Formula & Space group & Method & Remark & Top optical phonon [cm-1] \\
\hline
InKSTe & Cc & DFT-HSE06 & without LO-TO splitting & 336 \\